Simulation summary

formula & system & method & remark & result \\
\hline
F-43m AlP containing 7.6×10²⁰ cm⁻³ of Si_P defects (3.12% of P sites) & non-SOC calculation, ordered array of charge-neutral dopants, undoped r2SCAN cell parameters, dopant point group -43m & LAK on r2SCAN geometries & not checked against measurements; another form is close in energy, and other methods may prefer it; its carriers are neither clearly free nor bound & ΔE$_{C}$ on doping (host-core aligned) 0.030 eV; band-unfolding weight of the CBM state 100 %; CBM weight on Si 1.0 %; conduction band edge spin splitting (minority minus majority) 0.007 eV \\
hydroxylated monoclinic HfO$_{2}$ (-111) facet with 2.3 terminal OH and 2.3 μ-OH groups per nm² & C atom (in C5H5Co; bonded to H, 2 C and Co; one of 5 alike) of the adsorbed product of the step O-H* + CoCp2 → O-Co(C5H5)* + CpH, at a coverage of 0.76/nm² & r2SCAN ΔSCF on r2SCAN+rVV10 geometries & its lab check passed, but had no case like this; the product may have lower forms; less sure, as electrons probably drifted into a level that the hole pulls down; functionals disagree widely & E$_{B}$(C 1s) (adsorbate-free surface E$_{vac}$ = 0, calibrated to one experimental line) 289.30 eV \\
a-InGaZnO (In:Ga:Zn = 4:1:1) & O atom (neighbours Ga at 1.81 Å (which has 4 O), Zn at 1.96 Å (4 O), In at 2.11 Å (6 O)), quenched structure 7 without defects, reorganized into a lower-energy form, spectrum broadened by 1 eV, energy scale aligned using the measured ZnO peak & r2SCAN with a full core hole & such values missed their lab check; a learned potential made the glass & rising-edge energy at 0.25 Mb in the O K-edge absorption spectrum 532.17 eV; center of mass of the O K-edge XAS spectrum between 528 and 548 eV 538.27 eV; O K-edge XANES peak energy (peak 1 of 2) 534.4 eV; O K-edge absorption peak energy (2nd of 2 peaks) 536.8 eV \\
a shorted capacitor of wurtzite Al0.67Sc0.33N (0001) between Mo(110) electrodes & 8 cation planes thick, ordered alloy with zigzag chains of the rarer cation, bcc Mo strained to fit the film, single domain, with Si in place of all the outermost cations at its top interface & PBEsol with a finer k-mesh on r2SCAN+rVV10 geometries & not checked against measurements; an interface reacted & energy difference between polarization states (up minus down) -0.35 J/m2 \\